Relaxed structures from a DFT study of Si on As's site at the As core of the 90° Shockley partial in AlAs (F-43m)

They can include metastable forms and reference structures, such as a clean host or a free molecule. Learned potentials proposed many of the starting structures, and made any amorphous part.

The defect in the dipole's cell (Al288As287Si, charge -1), relaxed in r2SCAN:
576
Lattice="19.6482 -19.728 0.0167 22.0094 19.728 -0.0284 0 0 16.0645" pbc="T T T"
Al 22.727 -16.026 0.012
As 15.681 -13.555 0.011
Al 18.005 -12.733 0.011
As 10.99 -10.261 0.023
As 17.979 -10.268 0.007
Al 20.302 -9.45 0.005
As 20.342 -6.987 0.006
As 27.229 -7.004 0.002
Al 22.662 -6.161 0.003
Al 29.539 -6.215 0.025
Al 8.611 -6.121 0.017
As 29.609 -3.751 0.02
As 36.272 -3.807 0.005
As 8.518 -3.666 0.018
As 22.795 -3.696 0
Al 3.81 -2.862 0.01
Al 18.214 -2.868 0
As 18.586 -0.426 -0.006
Al 1.093 0.414 0.014
Al 7.929 0.402 0.038
As 35.473 2.837 0
As 21.201 2.876 -0.005
Al 23.53 3.714 -0.006
Al 37.789 3.705 -0.015
Al 16.69 3.756 -0.001
As 30.655 6.119 0.038
As 16.756 6.198 0.007
As 23.639 6.173 0
Al 19.052 7.002 0.001
Al 25.969 6.99 0.006
Al 32.993 6.976 0.006
As 12.155 9.418 -0.01
As 19.068 9.452 0.007
As 26.002 9.454 0.001
Al 14.457 10.217 0.028
Al 21.366 10.286 -0.003
Al 28.329 10.282 0.013
As 21.321 12.744 -0.006
As 28.3 12.747 -0.005
Al 16.72 13.487 -0.004
Al 23.627 13.57 -0.011
As 23.509 16.028 -0.023
Al 18.869 16.834 -0.023
As 3.433 -0.416 0.071
Al 30.648 3.633 0.099
As 14.43 12.659 0.075
Al 31.923 -2.992 0.243
Al 13.979 0.614 0.251
As 32.507 -0.612 0.741
Al 11.653 0.605 1.359
Si 34.74 -0.611 1.75
As 12.26 -3.574 1.858
Al 24.379 0.427 1.936
As 10.97 2.931 1.92
As 16.968 -16.85 2.014
Al 19.278 -16.021 2.018
As 19.172 -13.56 2.015
As 26.063 -13.528 1.99
Al 14.477 -12.761 2.02
Al 21.482 -12.74 2.014
As 14.477 -10.276 2.014
As 21.451 -10.279 2.011
As 28.335 -10.282 1.997
Al 23.758 -9.451 2.011
Al 30.65 -9.529 2.01
Al 9.831 -9.395 2.035
Al 16.813 -9.446 2.017
As 30.64 -7.099 2.015
As 16.858 -6.976 2.021
As 23.789 -6.993 2.009
As 9.842 -6.902 2.023
Al 19.196 -6.159 2.015
Al 26.099 -6.187 2.006
Al 12.194 -6.057 1.953
As 5.03 -3.669 2.026
As 19.334 -3.696 2.019
As 26.196 -3.725 2.002
Al 35.148 -2.981 2.027
Al 21.674 -2.86 2.004
Al 28.503 -2.933 2.014
Al 14.704 -2.815 1.986
As 28.836 -0.474 1.951
As 22.027 -0.41 1.987
Al 17.55 0.409 2.032
Al 39.298 0.416 1.974
As 4.224 2.869 1.999
As 17.771 2.869 2.007
As 24.7 2.878 1.992
Al 34.213 3.579 2.022
Al 20.074 3.705 2.008
Al 27.069 3.68 2.003
Al 6.487 3.752 1.962
Al 13.236 3.793 1.97
As 34.149 6.085 2.003
As 13.296 6.228 2.005
As 20.181 6.163 2.01
As 27.145 6.151 2.009
Al 8.713 7.006 1.957
Al 15.604 6.987 2.015
Al 22.489 7.001 2.009
As 15.612 9.429 2.032
As 22.523 9.463 2.008
As 29.517 9.45 2.021
Al 17.907 10.254 2.016
Al 24.84 10.292 2.008
As 17.865 12.703 2.017
As 24.809 12.756 2.001
Al 20.15 13.554 2.003
Al 27.13 13.596 2.005
As 20.029 16.009 1.989
Al 22.314 16.851 1.984
As 21.981 19.304 1.985
Al 32.93 -6.307 2.123
Al 7.355 -2.79 2.059
As 15.275 -0.421 2.063
Al 4.64 0.422 2.054
Al 29.492 6.963 2.05
As 7.022 -0.342 2.178
As 31.771 2.777 2.151
As 32.899 -3.886 2.26
Al 31.088 0.392 2.433
As 11.797 -0.388 3.675
Al 35.655 0.397 3.812
Al 11.203 -2.758 3.928
As 38.084 -0.418 3.924
Al 27.703 0.415 3.904
Al 9.865 3.781 3.949
As 20.439 -16.853 4.022
Al 22.739 -16.026 4.026
As 15.678 -13.564 4.022
As 22.628 -13.569 4.021
Al 18.003 -12.74 4.021
Al 24.927 -12.745 4.014
As 10.992 -10.271 4.035
As 17.981 -10.276 4.02
As 24.885 -10.292 4.016
Al 20.303 -9.456 4.019
Al 27.188 -9.497 4.008
Al 13.318 -9.398 4.014
As 27.186 -7.056 4.015
As 20.345 -6.994 4.017
As 13.339 -6.908 3.993
Al 29.503 -6.339 4.021
Al 22.661 -6.163 4.015
Al 15.699 -6.121 4.026
Al 8.685 -6.004 4.034
As 29.494 -3.92 4.007
As 36.278 -3.788 4.046
As 15.805 -3.654 4.036
As 22.789 -3.703 4.011
As 8.714 -3.488 4.038
Al 3.789 -2.872 4.024
Al 18.189 -2.851 4.023
Al 25.108 -2.879 4.006
As 3.44 -0.42 4.016
As 25.401 -0.422 3.981
Al 1.117 0.419 3.997
Al 14.094 0.391 4.038
Al 20.924 0.422 4.027
As 28.217 2.84 4.034
As 14.326 2.863 3.964
As 21.214 2.875 4.012
As 35.45 2.864 4.023
As 7.564 3.012 3.997
Al 16.624 3.686 4.007
Al 23.543 3.711 4.004
Al 37.783 3.696 3.988
As 16.723 6.145 4.021
As 9.857 6.227 3.959
As 23.653 6.176 4.011
Al 12.155 7.013 4.008
Al 19.026 6.972 4.016
Al 25.982 7.003 4.014
Al 32.995 6.963 4.017
As 12.149 9.448 4.017
As 19.054 9.427 4.019
As 26.025 9.476 4.012
Al 14.464 10.206 4.048
Al 21.354 10.271 4.015
Al 28.356 10.323 4.021
As 21.313 12.73 4.009
As 28.361 12.81 4.007
Al 16.721 13.499 4.036
Al 23.618 13.56 4.006
As 23.494 16.017 3.993
Al 18.862 16.863 3.985
As 18.583 -0.41 4.08
Al 30.633 3.62 4.146
As 30.652 6.108 4.081
As 14.447 12.638 4.09
Al 31.714 -3.05 4.25
Al 8.045 0.613 4.271
As 31.199 -0.625 4.782
Al 10.367 0.602 5.381
As 28.891 -0.619 5.777
As 34.827 -0.47 5.933
Al 39.287 0.412 5.919
As 10.98 2.935 5.936
As 16.955 -16.855 6.023
Al 19.273 -16.029 6.029
As 19.164 -13.566 6.032
As 26.063 -13.526 6.037
Al 14.513 -12.722 6.029
Al 21.478 -12.747 6.03
As 21.444 -10.285 6.029
As 28.339 -10.278 6.018
As 14.492 -10.249 6.019
Al 23.751 -9.46 6.022
Al 30.649 -9.503 6.043
Al 9.831 -9.399 6.042
Al 16.827 -9.439 6.026
As 16.87 -6.976 6.021
As 23.776 -7.005 6.025
As 9.842 -6.906 6.038
Al 19.205 -6.16 6.025
Al 26.087 -6.214 6.024
Al 12.191 -6.058 6.022
As 26.162 -3.762 6.023
As 5.007 -3.7 6.024
As 19.342 -3.702 6.02
As 12.251 -3.571 6.022
Al 28.474 -3.038 6.003
Al 21.68 -2.865 6.022
Al 35.13 -2.936 6.028
Al 7.32 -2.807 6.029
As 22.041 -0.418 6.029
Al 24.358 0.44 6.006
As 4.216 2.875 6.024
As 17.748 2.865 6.02
As 24.684 2.889 6.02
Al 13.268 3.724 5.981
Al 20.063 3.694 6.016
Al 27.038 3.706 6.018
Al 34.281 3.703 6.047
Al 6.488 3.753 6.03
As 13.291 6.176 6.002
As 20.175 6.156 6.023
As 27.136 6.17 6.029
As 34.194 6.169 6.029
Al 8.716 7.004 5.979
Al 15.594 6.969 6.031
Al 22.487 6.99 6.018
As 22.519 9.452 6.021
As 29.513 9.466 6.035
Al 17.909 10.235 6.03
Al 24.836 10.279 6.019
As 17.876 12.682 6.031
As 24.8 12.74 6.012
Al 20.154 13.556 6.015
Al 27.119 13.573 6.01
As 20.033 16.018 5.994
Al 22.32 16.858 5.999
As 21.999 19.316 5.974
As 30.643 -7.065 6.052
Al 32.946 -6.295 6.107
Al 14.665 -2.793 6.063
As 6.748 -0.408 6.102
Al 4.473 0.413 6.062
Al 17.381 0.418 6.072
Al 29.48 6.985 6.063
As 15.609 9.415 6.053
As 32.911 -3.856 6.192
As 14.995 -0.347 6.186
As 31.949 2.828 6.172
Al 32.609 0.442 6.477
As 10.222 -0.404 7.68
Al 10.838 -2.783 7.936
Al 27.952 0.418 7.91
Al 35.961 0.396 7.891
As 20.431 -16.854 8.04
Al 22.73 -16.025 8.043
As 15.679 -13.556 8.042
As 22.632 -13.562 8.039
Al 18.006 -12.734 8.042
Al 24.922 -12.702 8.031
As 17.978 -10.269 8.039
As 24.898 -10.252 8.032
Al 20.302 -9.45 8.037
Al 27.21 -9.458 8.025
Al 13.326 -9.424 8.032
As 13.368 -6.951 8.009
As 20.342 -6.987 8.038
As 27.231 -7.002 8.034
Al 22.662 -6.16 8.035
Al 8.611 -6.121 8.049
Al 15.719 -6.146 8.032
As 36.273 -3.796 8.025
As 8.518 -3.666 8.049
As 15.854 -3.69 8.028
As 22.796 -3.696 8.032
Al 3.811 -2.862 8.042
Al 18.214 -2.868 8.033
Al 25.121 -2.864 8.024
As 18.585 -0.426 8.027
As 25.565 -0.417 7.953
As 38.268 -0.433 7.974
Al 1.096 0.415 8.043
Al 20.903 0.424 8.015
As 35.473 2.835 8.043
As 7.628 2.878 8.01
As 21.2 2.876 8.028
As 28.248 2.861 8.004
As 14.406 3.013 8.016
Al 23.53 3.715 8.026
Al 37.798 3.706 8.016
Al 9.884 3.765 7.951
Al 16.69 3.757 8.031
As 9.855 6.209 7.982
As 16.756 6.198 8.04
As 23.639 6.174 8.032
Al 12.161 6.981 8.011
Al 19.053 7.001 8.034
Al 25.969 6.99 8.038
Al 32.991 6.979 8.038
As 12.155 9.42 8.022
As 19.069 9.451 8.041
As 26.002 9.454 8.033
Al 21.367 10.285 8.03
Al 28.329 10.282 8.044
As 21.323 12.743 8.025
As 28.3 12.747 8.026
Al 16.72 13.486 8.03
Al 23.629 13.569 8.021
As 23.51 16.027 8.008
Al 18.88 16.83 8.008
As 10.989 -10.259 8.056
Al 29.542 -6.217 8.054
As 29.608 -3.749 8.051
As 3.435 -0.416 8.103
Al 7.93 0.403 8.069
Al 30.644 3.632 8.127
As 30.654 6.118 8.071
Al 14.457 10.218 8.06
As 14.429 12.663 8.106
Al 31.927 -3.02 8.259
Al 13.979 0.615 8.283
As 32.478 -0.611 8.773
Al 11.653 0.605 9.391
As 34.777 -0.616 9.785
As 12.26 -3.573 9.89
As 16.976 -16.843 10.045
Al 19.288 -16.016 10.049
As 19.173 -13.557 10.048
As 26.065 -13.526 10.022
Al 21.485 -12.738 10.046
As 14.476 -10.276 10.046
As 21.452 -10.277 10.043
As 28.338 -10.278 10.029
Al 30.653 -9.525 10.042
Al 16.814 -9.447 10.049
Al 23.759 -9.449 10.043
As 30.644 -7.091 10.049
As 23.791 -6.991 10.041
Al 19.196 -6.159 10.047
Al 26.101 -6.185 10.039
Al 12.194 -6.057 9.985
As 26.2 -3.722 10.033
Al 21.674 -2.86 10.036
Al 14.704 -2.815 10.018
As 28.853 -0.473 9.973
As 22.028 -0.409 10.019
Al 24.379 0.428 9.966
Al 39.318 0.43 10.001
As 4.226 2.87 10.03
As 10.97 2.931 9.952
As 17.771 2.869 10.04
As 24.7 2.879 10.024
Al 20.074 3.704 10.041
Al 27.068 3.681 10.035
Al 6.489 3.754 9.995
Al 13.236 3.794 10.003
As 34.149 6.088 10.036
As 13.297 6.23 10.038
As 20.182 6.162 10.042
As 27.145 6.151 10.041
Al 8.715 7.009 9.989
Al 15.605 6.988 10.048
Al 22.49 7.001 10.041
As 22.524 9.462 10.04
Al 17.908 10.254 10.048
Al 24.841 10.292 10.04
As 24.811 12.755 10.033
Al 20.155 13.549 10.035
Al 27.132 13.596 10.036
As 20.034 16.007 10.02
Al 22.321 16.849 10.015
As 21.989 19.304 10.017
Al 14.479 -12.76 10.052
Al 9.829 -9.393 10.067
As 16.858 -6.977 10.053
As 9.842 -6.901 10.055
As 5.031 -3.669 10.058
As 19.334 -3.696 10.051
Al 35.152 -3.047 10.054
Al 28.509 -2.933 10.05
Al 7.356 -2.79 10.091
As 15.274 -0.421 10.096
Al 4.644 0.423 10.085
Al 17.549 0.409 10.065
Al 34.203 3.588 10.054
Al 29.491 6.964 10.082
As 15.612 9.431 10.065
As 29.517 9.451 10.053
As 17.866 12.707 10.05
Al 32.936 -6.307 10.157
As 7.024 -0.342 10.21
As 31.768 2.783 10.186
As 32.891 -3.872 10.299
Al 31.087 0.408 10.511
As 11.796 -0.387 11.708
As 38.114 -0.422 11.95
Al 27.71 0.414 11.933
Al 35.729 0.413 11.926
Al 24.928 -12.744 12.047
As 24.886 -10.291 12.048
Al 27.19 -9.495 12.041
Al 13.318 -9.398 12.047
As 27.187 -7.055 12.048
As 20.345 -6.994 12.049
As 13.339 -6.907 12.026
Al 22.661 -6.163 12.047
As 29.496 -3.919 12.042
As 22.79 -3.703 12.042
Al 25.109 -2.878 12.038
Al 11.203 -2.758 11.96
As 3.446 -0.42 12.047
As 25.406 -0.422 12.009
Al 1.126 0.422 12.028
As 14.326 2.863 11.996
As 21.214 2.875 12.045
As 35.451 2.861 12.042
As 7.564 3.013 12.029
Al 16.624 3.686 12.039
Al 23.543 3.711 12.037
Al 37.793 3.698 12.02
Al 9.866 3.782 11.982
As 9.858 6.228 11.992
As 23.653 6.176 12.044
Al 12.156 7.014 12.04
Al 19.027 6.971 12.048
Al 25.982 7.002 12.047
As 26.025 9.475 12.045
Al 21.355 10.27 12.047
As 21.315 12.729 12.042
As 28.361 12.81 12.04
Al 23.62 13.559 12.037
As 23.497 16.016 12.025
Al 18.875 16.851 12.02
As 20.442 -16.851 12.055
Al 22.743 -16.025 12.059
As 15.677 -13.565 12.055
As 22.63 -13.567 12.053
Al 18.004 -12.741 12.055
As 10.992 -10.269 12.066
As 17.98 -10.277 12.052
Al 20.303 -9.456 12.051
Al 29.504 -6.338 12.058
Al 15.699 -6.121 12.059
Al 8.684 -6.003 12.067
As 36.278 -3.771 12.089
As 15.805 -3.654 12.068
As 8.714 -3.487 12.071
Al 3.791 -2.872 12.056
Al 18.189 -2.851 12.055
As 18.583 -0.41 12.112
Al 14.093 0.391 12.07
Al 20.924 0.422 12.059
As 28.219 2.84 12.065
As 16.724 6.145 12.053
As 30.65 6.112 12.113
Al 32.992 6.967 12.051
As 19.055 9.426 12.05
As 12.15 9.451 12.05
Al 14.464 10.209 12.081
Al 28.356 10.323 12.053
As 14.447 12.644 12.127
Al 16.721 13.502 12.068
Al 30.632 3.626 12.187
Al 31.71 -3.042 12.307
Al 8.045 0.613 12.303
As 31.196 -0.621 12.832
Al 10.367 0.603 13.414
As 28.882 -0.621 13.813
Al 28.472 -3.041 14.043
As 34.81 -0.474 13.959
Al 24.36 0.44 14.037
Al 39.301 0.418 13.97
As 10.98 2.935 13.968
Al 13.268 3.725 14.013
Al 20.063 3.694 14.048
As 13.291 6.177 14.034
Al 8.716 7.004 14.012
As 24.8 12.74 14.045
Al 20.155 13.555 14.047
Al 27.119 13.573 14.042
As 20.035 16.016 14.031
Al 22.322 16.857 14.03
As 22.008 19.316 14
As 16.957 -16.852 14.057
Al 19.274 -16.027 14.062
As 19.165 -13.565 14.065
As 26.063 -13.526 14.069
Al 14.513 -12.722 14.065
Al 21.478 -12.746 14.063
As 21.444 -10.285 14.061
As 28.339 -10.278 14.05
As 14.492 -10.249 14.051
Al 23.751 -9.46 14.054
Al 30.649 -9.503 14.077
Al 9.831 -9.398 14.075
Al 16.827 -9.439 14.059
As 30.642 -7.065 14.087
As 16.87 -6.976 14.053
As 23.775 -7.005 14.057
As 9.842 -6.906 14.071
Al 32.943 -6.291 14.148
Al 19.205 -6.16 14.057
Al 26.086 -6.215 14.058
Al 12.191 -6.058 14.054
As 26.16 -3.763 14.054
As 5.007 -3.7 14.057
As 19.343 -3.702 14.052
As 12.251 -3.57 14.055
Al 21.681 -2.865 14.053
Al 35.128 -2.934 14.088
Al 7.32 -2.807 14.062
Al 14.665 -2.793 14.095
As 6.748 -0.408 14.135
As 22.042 -0.418 14.059
Al 4.473 0.413 14.096
Al 17.381 0.418 14.105
As 4.215 2.875 14.057
As 17.748 2.865 14.052
As 24.684 2.888 14.052
Al 27.039 3.704 14.052
Al 34.278 3.701 14.089
Al 6.488 3.753 14.063
As 20.175 6.156 14.055
As 27.136 6.169 14.061
As 34.194 6.168 14.056
Al 15.594 6.97 14.062
Al 22.487 6.99 14.051
Al 29.48 6.986 14.098
As 15.609 9.415 14.085
As 22.519 9.452 14.054
As 29.512 9.467 14.068
Al 17.909 10.236 14.059
Al 24.836 10.278 14.052
As 17.877 12.682 14.06
As 32.907 -3.854 14.239
As 14.995 -0.347 14.218
As 31.947 2.829 14.204
Al 32.593 0.439 14.543
As 10.222 -0.404 15.713
Al 27.948 0.417 15.949
As 13.368 -6.95 16.041
Al 10.837 -2.783 15.969
As 25.562 -0.418 15.985
As 38.267 -0.432 15.995
Al 20.905 0.424 16.047
Al 35.937 0.371 15.977
As 7.628 2.877 16.043
As 28.25 2.86 16.037
As 14.406 3.013 16.048
Al 9.883 3.764 15.983
As 9.854 6.208 16.015
Al 12.161 6.98 16.043
As 20.429 -16.855 16.074
As 22.631 -13.563 16.071
Al 24.92 -12.703 16.063
As 24.897 -10.253 16.064
Al 27.208 -9.458 16.058
Al 13.326 -9.424 16.065
Al 15.719 -6.146 16.064
As 15.854 -3.689 16.06
Al 25.119 -2.865 16.057
